* zinc-blende CdTe (space group F-43m), As on Te's site next to P on Te's site, charge +2, atom: Cd with 1 P at 2.50 Å and 2 Te at 2.78 to 2.79 Å, 2.5 Å from the defect: HSE06 ΔSCF on r²SCAN geometries (remark: such values missed their lab check, which had only other elements) Cd 3d core-level shift (CLS) referenced to the ideal bulk crystal 0.75 eV